First-principles data

At the HSE06 level, Mg3Zn2SSe4 (space group C2) (remark: doubtful: it includes the strain energy of another functional's geometry) shows a Zn$_{5}$SSe$_{4}$–Mg$_{5}$SSe$_{4}$ mixing energy (I$\bar{4}$ endmembers as reference) of 10.15 meV per atom.